DFT results

Bi₂SrS₄ (Cmcm, orthorhombic) by r²SCAN+rVV10 => mean Bader atomic volume of strontium 19.2 Å^3, mean Bader atomic volume of bismuth 21.6 Å^3, mean Bader atomic volume of sulfur 29.9 Å^3
CmHBr₂ (P6₃/mmc, hexagonal) by r²SCAN+rVV10 => average Bader volume of Cm 18.4 Å^3, mean Bader atomic volume of hydrogen 7.2 Å^3, mean Bader atomic volume of bromine 33.5 Å^3
AgTaSc₂ (P4/mmm, tetragonal) by DFT-r2SCAN => mean Bader atomic volume of scandium 12.2 Å^3, mean Bader atomic volume of tantalum 29.8 Å^3, mean Bader atomic volume of silver 25.8 Å^3
Au₆Rb₄Se₃S₂ (P31m, trigonal) by r²SCAN+rVV10 => mean Bader atomic volume of rubidium 27.8 Å^3, mean Bader atomic volume of gold 30.6 Å^3, mean Bader atomic volume of selenium 34.8 Å^3, mean Bader atomic volume of sulfur 23.3 Å^3